DFT results

formula & functional & G_H [GPa] & polycrystalline Young's modulus (Hill) [GPa] & elastic stiffness constant C11 [GPa] & elastic stiffness constant C12 [GPa] & elastic stiffness constant C44 [GPa] & Voigt-Reuss-Hill Poisson ratio ν_VRH \\
\hline
Cu3Au-type HfIr3 & PET-OMat-S (machine-learned potential) & 156.6 & 393.8 & 415.0 & 198.7 & 200.6 & 0.258 \\